Computed values

free-standing (101) slab of tetragonal (P42/nmc) ZrO2 with 6 cation layers, indexed on a 3.6 × 3.6 × 5.2 Å cell, bare, doped with 1 Ge for Zr per 45 Å² cell, dopants in the middle layers | r2SCAN+rVV10 (remark: not checked against measurements) | solution energy (taking up rutile GeO2 and giving off monoclinic ZrO2) 0.299 eV per Ge | magnitude of the change on doping in the vacuum-level step 0.03 eV